We ran PBE0-D3(BJ) on r²SCAN+rVV10 geometries on one N2 molecule in amorphous SiO2 with one OH group to six Si (modelled as Si36O75H6) (at one cell's bottleneck, centred 2.33 Å from the nearest atom of the undisturbed glass, closest contact N to O 2.66 Å) (remark: not checked against measurements; the glass is a bond-switching model) and found that its permeation energy barrier ΔE_perm (top of the easiest pathway through the glass, with the free gas as zero) is 0.36 eV and its energy barrier for diffusion along the easiest path through the glass (highest point minus lowest-energy site) is 0.67 eV. We ran rev-vdW-DF2 on r²SCAN+rVV10 geometries on one NH3 molecule in low-k organosilicate glass (SiCOH) with a 1:3 CH3:Si ratio (Si₃₀C₁₀O₅₅H₃₀ supercell) (remark: not checked against measurements; the glass is a bond-switching model; in some cells what the saddle joins is unconfirmed, or a lower path may be missing, or the top is approximate, as no saddle converged) and found that its median permeation activation energy E_P (5 cells, maximum along the most favorable pathway through the glass, measured from the free gas) is 0.36 eV and its median percolation barrier for diffusion through 5 glass cells, each measured from its deepest site is 0.80 eV. When one N2 molecule in amorphous hydrogenated silicon carbonitride (a-SiCN:H) containing 39 at.% hydrogen (Si₃₆N₂₂C₂₈H₅₄ model) (diffusion bottleneck in a single cell, its center 1.78 Å from the closest atom of the guest-free glass, closest contact d(N–H) = 2.41 Å) is calculated with r²SCAN+rVV10 (remark: not checked against measurements; the glass is a bond-switching model; the top is approximate, as no saddle converged), the permeation energy barrier ΔE_perm (top of the easiest pathway through the glass, with the free gas as zero) is 0.12 eV, the energy barrier for diffusion along the easiest path through the glass (highest point minus lowest-energy site) is 0.37 eV and the ZPE-corrected minus uncorrected permeation barrier is 0.03 eV. When one He atom in sp²-bonded amorphous BN (at the diffusion-path bottleneck for a single cell, surrounding ring of 8 B and 8 N, nearest atom of the undisturbed glass 2.03 Å from the centre, closest gas–glass pair He–B at 2.17 Å) is calculated with r²SCAN on r²SCAN+rVV10 geometries (remark: not checked against measurements; the glass is a bond-switching model), the permeation energy barrier ΔE_perm (top of the easiest pathway through the glass, with the free gas as zero) is 0.44 eV and the energy barrier for diffusion along the easiest path through the glass (highest point minus lowest-energy site) is 0.41 eV. When one Ar atom in phosphosilicate glass with one P to eight Si (modelled as Si32P4O74) (at one cell's bottleneck, in a ring of 9 Si and 9 O atoms, centred 1.56 Å from the nearest atom of the undisturbed glass, closest contact Ar to O 2.63 Å) is calculated with r²SCAN+rVV10 (remark: not checked against measurements; the glass is a bond-switching model), the permeation energy barrier ΔE_perm (top of the easiest pathway through the glass, with the free gas as zero) is 1.47 eV, the energy barrier for diffusion along the easiest path through the glass (highest point minus lowest-energy site) is 1.77 eV and the ZPE-corrected minus uncorrected permeation barrier is 0.02 eV. We ran rev-vdW-DF2 on r²SCAN+rVV10 geometries on one triplet O2 molecule in SiO₂ (amorphous, densified) (remark: not checked against measurements; the glass is a bond-switching model; the search can miss sites where the gas takes an electron or reacts; in some cells a lower path may be missing) and found that its median permeation activation energy E_P (5 cells, maximum along the most favorable pathway through the glass, measured from the free gas) is 1.64 eV and its median percolation barrier for diffusion through 5 glass cells, each measured from its deepest site is 1.74 eV. We ran r²SCAN+rVV10 on one Ne atom in HfSiO₄ in the amorphous state (one amorphous cell, at its Hf3Si2O5 ring bottleneck, nearest atom 2.01 Å from the center in the gas-free matrix, minimum penetrant–matrix distance Ne–O 2.39 Å) (remark: not checked against measurements; a learned potential made the glass) and found that its permeation energy barrier ΔE_perm (top of the easiest pathway through the glass, with the free gas as zero) is 0.75 eV, its energy barrier for diffusion along the easiest path through the glass (highest point minus lowest-energy site) is 0.90 eV and its ZPE-corrected minus uncorrected permeation barrier is 0.03 eV. We ran rev-vdW-DF2 on r²SCAN+rVV10 geometries on one HCl molecule in hydrogen-free silicon oxycarbide glass with 9 atomic percent carbon (simulated as Si₄₂C₁₀O₆₄) (one amorphous cell, at its Si12C1O11 ring bottleneck, nearest atom 2.72 Å from the center in the gas-free matrix, minimum penetrant–matrix distance H–O 1.94 Å) (remark: not checked against measurements; the glass is a bond-switching model; for the intact gas, which may also react with the glass; the top is approximate, as no saddle converged) and found that its permeation energy barrier ΔE_perm (top of the easiest pathway through the glass, with the free gas as zero) is -0.08 eV and its energy barrier for diffusion along the easiest path through the glass (highest point minus lowest-energy site) is 0.33 eV. When one He atom in amorphous hydrogenated silicon carbonitride (a-SiCN:H) containing 21 at.% hydrogen (Si₄₆N₃₂C₂₆H₂₈ model) (at the limiting constriction of one cell, ringed by 8 Si, 4 C and 4 N atoms, centre 1.65 Å from the nearest atom of the unperturbed matrix, nearest contact He–H at 1.86 Å) is calculated with r²SCAN+rVV10 (remark: not checked against measurements; the glass is a bond-switching model), the permeation energy barrier ΔE_perm (top of the easiest pathway through the glass, with the free gas as zero) is 0.48 eV, the energy barrier for diffusion along the easiest path through the glass (highest point minus lowest-energy site) is 0.53 eV and the ZPE-corrected minus uncorrected permeation barrier is 0.05 eV. When one NH3 molecule in porous carbon-doped oxide (SiCOH) with a methyl-to-silicon ratio of 2:3 (Si₂₇C₁₈O₄₅H₅₄ supercell) (bottleneck geometry for a single cell: centre to nearest atom of the empty glass 1.75 Å, shortest guest–glass separation H···H 2.25 Å) is calculated with rev-vdW-DF2 on r²SCAN+rVV10 geometries (remark: not checked against measurements; the glass is a bond-switching model; one of the path's saddles is unconfirmed, so the barrier may be too low), the permeation energy barrier ΔE_perm (top of the easiest pathway through the glass, with the free gas as zero) is -0.11 eV and the energy barrier for diffusion along the easiest path through the glass (highest point minus lowest-energy site) is 0.22 eV. When one H2O molecule in borophosphosilicate glass with three B and two P to 14 Si (modelled as Si28B6P4O75) (at one cell's bottleneck, in a ring of 6 Si, 1 B, 1 P and 8 O atoms, centred 2.13 Å from the nearest atom of the undisturbed glass, closest contact H to O 1.77 Å) is calculated with r²SCAN+rVV10 (remark: not checked against measurements; the glass is a bond-switching model; a lower path may be missing), the permeation energy barrier ΔE_perm (top of the easiest pathway through the glass, with the free gas as zero) is -0.03 eV, the energy barrier for diffusion along the easiest path through the glass (highest point minus lowest-energy site) is 0.95 eV and the ZPE-corrected minus uncorrected permeation barrier is 0.12 eV. When one HF molecule in amorphous SiBCN with 8% H (modelled as Si28B24N54C8H10) (at one cell's bottleneck, centred 2.46 Å from the nearest atom of the undisturbed glass, closest contact H to C 1.97 Å) is calculated with r²SCAN+rVV10 (remark: not checked against measurements; the glass is a bond-switching model; for the intact gas, which may also react with the glass; the gas reacts beyond the saddle), the permeation energy barrier ΔE_perm (top of the easiest pathway through the glass, with the free gas as zero) is -0.13 eV, the energy barrier for diffusion along the easiest path through the glass (highest point minus lowest-energy site) is 0.75 eV and the ZPE-corrected minus uncorrected permeation barrier is 0.06 eV. We ran r²SCAN on r²SCAN+rVV10 geometries on one N2 molecule in amorphous hydrogenated silicon carbide (a-SiC:H) containing 42 at.% hydrogen (Si₄₀C₄₄H₆₀ model) (diffusion bottleneck in a single cell, its center 1.39 Å from the closest atom of the guest-free glass, closest contact d(N–H) = 2.11 Å) (remark: not checked against measurements; the glass is a bond-switching model) and found that its permeation energy barrier ΔE_perm (top of the easiest pathway through the glass, with the free gas as zero) is 1.32 eV and its energy barrier for diffusion along the easiest path through the glass (highest point minus lowest-energy site) is 1.25 eV. We ran r²SCAN+rVV10 on one He atom in amorphous AlN (at one cell's bottleneck, in a ring of 4 Al and 4 N atoms, centred 1.69 Å from the nearest atom of the undisturbed glass, closest contact He to Al 1.82 Å) (remark: not checked against measurements; a learned potential made the glass) and found that its permeation energy barrier ΔE_perm (top of the easiest pathway through the glass, with the free gas as zero) is 2.18 eV, its energy barrier for diffusion along the easiest path through the glass (highest point minus lowest-energy site) is 1.59 eV and its ZPE-corrected minus uncorrected permeation barrier is 0.09 eV. When one H2 molecule in HfO₂ in the amorphous state (at one cell's limiting aperture, a ring window of 4 Hf and 4 O atoms, centered 1.8 Å from the closest atom of the undeformed glass, nearest contact H–O 1.74 Å) is calculated with r²SCAN+rVV10 (remark: not checked against measurements; a learned potential made the glass; for the intact gas, which may also react with the glass), the permeation energy barrier ΔE_perm (top of the easiest pathway through the glass, with the free gas as zero) is 1.57 eV, the energy barrier for diffusion along the easiest path through the glass (highest point minus lowest-energy site) is 1.62 eV and the ZPE-corrected minus uncorrected permeation barrier is 0.21 eV. When one Ar atom in Al₂SiO₅ in the amorphous state (one amorphous cell, at its Al5Si2O7 ring bottleneck, nearest atom 1.48 Å from the center in the gas-free matrix, minimum penetrant–matrix distance Ar–O 2.46 Å) is calculated with rev-vdW-DF2 on r²SCAN+rVV10 geometries (remark: not checked against measurements; a learned potential made the glass; bonds of the glass change), the permeation energy barrier ΔE_perm (top of the easiest pathway through the glass, with the free gas as zero) is 2.68 eV. When one H2O molecule in 7 at.% F-doped silica glass (SiOF) modeled as Si₃₆F₈O₆₈ (at one cell's limiting aperture, a ring window of 11 Si and 11 O atoms, centered 1.96 Å from the closest atom of the undeformed glass, nearest contact H–O 2.30 Å) is calculated with r²SCAN+rVV10 (remark: not checked against measurements; the glass is a bond-switching model), the permeation energy barrier ΔE_perm (top of the easiest pathway through the glass, with the free gas as zero) is -0.09 eV, the energy barrier for diffusion along the easiest path through the glass (highest point minus lowest-energy site) is 0.42 eV and the ZPE-corrected minus uncorrected permeation barrier is 0.09 eV. We ran PBE0-D3(BJ) on r²SCAN+rVV10 geometries on one N2 molecule in a-SiOCN containing 11 at.% H (Si₄₀O₄₀N₁₈C₁₀H₁₄ cell) (at one cell's bottleneck, in a ring of 11 Si, 2 C, 2 N and 7 O atoms, centred 2.24 Å from the nearest atom of the undisturbed glass, closest contact N to H 2.41 Å) (remark: not checked against measurements; the glass is a bond-switching model; for the intact gas, which may also react with the glass) and found that its permeation energy barrier ΔE_perm (top of the easiest pathway through the glass, with the free gas as zero) is 0.18 eV and its energy barrier for diffusion along the easiest path through the glass (highest point minus lowest-energy site) is 0.48 eV. When one Ne atom in amorphous Si:H at 10 at.% H concentration (cell composition H₁₂Si₁₀₈) (one simulation cell's bottleneck, ring of 8 Si atoms, centered 1.15 Å from the closest atom of the pristine glass, closest contact Ne···H = 2.02 Å) is calculated with r²SCAN+rVV10 (remark: not checked against measurements; a learned potential made the glass; the top is approximate, as no saddle converged), the permeation energy barrier ΔE_perm (top of the easiest pathway through the glass, with the free gas as zero) is 2.16 eV, the energy barrier for diffusion along the easiest path through the glass (highest point minus lowest-energy site) is 2.30 eV and the ZPE-corrected minus uncorrected permeation barrier is 0.04 eV. When one H2 molecule in Si₂N₂O in the amorphous state (one amorphous cell, at its Si6N2O4 ring bottleneck, nearest atom 1.97 Å from the center in the gas-free matrix, minimum penetrant–matrix distance H–O 2.13 Å) is calculated with r²SCAN+rVV10 (remark: not checked against measurements; a learned potential made the glass), the permeation energy barrier ΔE_perm (top of the easiest pathway through the glass, with the free gas as zero) is 1.06 eV, the energy barrier for diffusion along the easiest path through the glass (highest point minus lowest-energy site) is 1.25 eV and the ZPE-corrected minus uncorrected permeation barrier is 0.18 eV. When one NH3 molecule in a-C:H (36 at.% H, C₉₆H₅₄) (bottleneck site of one cell, centred 1.54 Å from the nearest atom of the original gas-free glass, encircled by 17 C ring atoms, nearest contact hydrogen to hydrogen at 1.67 Å) is calculated with rev-vdW-DF2 on r²SCAN+rVV10 geometries (remark: not checked against measurements; the glass is a bond-switching model; for the intact gas, which may also react with the glass), the permeation energy barrier ΔE_perm (top of the easiest pathway through the glass, with the free gas as zero) is 1.87 eV and the energy barrier for diffusion along the easiest path through the glass (highest point minus lowest-energy site) is 2.14 eV. When one NH3 molecule in hydrogenated amorphous silicon nitride (a-SiN:H, 20 at.% H, Si₄₄N₆₂H₂₆ supercell) (at one cell's limiting aperture, a ring window of 6 Si and 6 N atoms, centered 2.03 Å from the closest atom of the undeformed glass, nearest contact H–N 1.49 Å) is calculated with rev-vdW-DF2 on r²SCAN+rVV10 geometries (remark: not checked against measurements; the glass is a bond-switching model; for the intact gas, which may also react with the glass; a lower path may be missing), the permeation energy barrier ΔE_perm (top of the easiest pathway through the glass, with the free gas as zero) is 1.77 eV and the energy barrier for diffusion along the easiest path through the glass (highest point minus lowest-energy site) is 2.45 eV. We ran rev-vdW-DF2 on r²SCAN+rVV10 geometries on one Ne atom in Si₃N₄ in the amorphous state (at one cell's limiting aperture, a ring window of 5 Si and 5 N atoms, centered 1.18 Å from the closest atom of the undeformed glass, nearest contact Ne–N 2.20 Å) (remark: not checked against measurements; a learned potential made the glass; bonds of the glass change) and found that its permeation energy barrier ΔE_perm (top of the easiest pathway through the glass, with the free gas as zero) is 4.39 eV and its energy barrier for diffusion along the easiest path through the glass (highest point minus lowest-energy site) is 3.96 eV. When one He atom in Al₂O₃ in the amorphous state is calculated with r²SCAN on r²SCAN+rVV10 geometries (remark: not checked against measurements; a learned potential made the glass), the median permeation activation energy E_P (5 cells, maximum along the most favorable pathway through the glass, measured from the free gas) is 1.60 eV and the median percolation barrier for diffusion through 5 glass cells, each measured from its deepest site is 1.39 eV.